Compound; Symmetry; System; Theory; Remark; Result
Ca2SeSO6; Pmn21, No. 31; +3.6% biaxial strain in the (001) plane; GGA-PBE; -; "cell length a 8.754 Å; b-axis lattice constant 6.894 Å; unit cell dimension c 4.993 Å; D_calc 3.165 g/cm3; average nearest-neighbor distance 1.788 Å; minimum distance from Se to its nearest neighbors 1.719 Å"
ordered Ba0.5Ca0.5CdSi; Pmm2, No. 25; -; PET-MAD-S 1.6 (machine-learned potential); -; formation energy from the elements -0.4 eV per atom
ordered Sn0.25Si0.75O2; C2, No. 5; -1.2% biaxial strain in the (001) plane; GGA-PBEsol; -; "cell length a 7.132 Å; b-axis lattice constant 7.095 Å; unit cell dimension c 7.238 Å; D_calc 3.001 g/cm3; average nearest-neighbor distance 1.652 Å; minimum distance from Sn to its nearest neighbors 1.940 Å"
Sn2SiGe3; Imm2, No. 44; -1% biaxial strain in the (001) plane; GGA-PBEsol; -; "cell length a 4.130 Å; b-axis lattice constant 4.149 Å; unit cell dimension c 18.02 Å; D_calc 5.201 g/cm3; average nearest-neighbor distance 2.509 Å; minimum distance from Ge to its nearest neighbors 2.449 Å"
manganese thiochromite; C2/m, No. 12; +2.4% uniaxial strain along [010]; WC; -; computed band gap Eg 0.0 eV
SiGe; Pmma; +1.2% uniaxial strain along [001]; Tersoff (force field); -; frequency of the lowest Γ-point optical mode (negative values denote imaginary frequencies) 181.6 1/cm
CuSn4; Ccce; -; DFT-LDA; -; mean density of states in a window of roughly ±0.2 eV centred on EF 0.400 states/eV per atom
ZnGeSn2P4; I-4, No. 82; -; GGA-PBE; -; "D_calc 4.287 g/cm3; average nearest-neighbor distance 2.459 Å; cell length a 6.069 Å; unit cell dimension c 10.50 Å; average distance from the Sn site to its 4 nearest neighbors 2.622 Å"
In2TeSe; -; sheet, +2.25% biaxial strain in its plane; GGA-PBEsol; doubtful; E_vac − E_CBM 4.4 eV
Si3GeN4SeO; P1, No. 1; -0.75% biaxial strain in the (100) plane; GGA-PBEsol; -; electron effective mass m* 0.66 m_0
Ba2TiSnO6; P4/mmm, No. 123; -; TPSS; doubtful: it includes the strain energy of another functional's geometry; formation energy from the elements -2.7 eV per atom
bismuth monoiodide; Pm-3m, No. 221; -; PBE+D3(BJ); -; "D_calc 8.859 g/cm3; average nearest-neighbor distance 3.445 Å; cell length a 3.978 Å; shortest Bi nearest-neighbor distance 3.445 Å"
Mg3ZnO4; R-3m; -; rigid-ion Morse (force field); -; mean atomic volume 9 A^3/atom
rock-salt indium nitride; -; +0.75% uniaxial strain along [001]; MACE-MPA-0 (machine-learned potential); -; frequency of the lowest Γ-point optical mode (negative values denote imaginary frequencies) 176.5 1/cm
La3Pt3Sb4; I-43d, No. 220; on the lattice of La3Pt3Bi4; r2SCAN meta-GGA; -; mean density of states in a window of roughly ±0.4 eV centred on EF 0.796 states/eV per atom
Co3Cu; I4/mmm, No. 139; -; PET-OMat-S (machine-learned potential); -; mean atomic volume 11 A^3/atom
WSi; P-6m2, No. 187; -; GGA-PBE; -; frequency of the lowest Γ-point optical mode (negative values denote imaginary frequencies) 325.8 1/cm
CrO2; Pnma; no spin; GGA-PBE; -; computed band gap Eg 0.0 eV
NaNbS2; P63/mmc; -; GGA-PBEsol; -; electron effective mass m* 0.57 m_0
normal spinel magnesium orthostannate; Fd-3m, No. 227; -; GGA-PBE; -; compression modulus 140 GPa
HfMoN2; P-3m1, No. 164; -; r2SCAN meta-GGA; -; average Fermi velocity 4.084 10⁵ m/s
Li2CuTeS3I; Cm, No. 8; +2% biaxial strain in the (010) plane, other dimensions held; PBE+D3; -; computed direct band gap 1.155 eV
CdBi2SnS6; -; 2D sheet; HSE06 hybrid DFT; -; computed band gap Eg 1.6 eV
Zn5SSe2Te2; R3m; +2.4% uniaxial strain along [11-20]; GGA-PBE; doubtful: the differences between the cells may be largely numerical noise or rounding; electron effective mass m* 0.08 m_0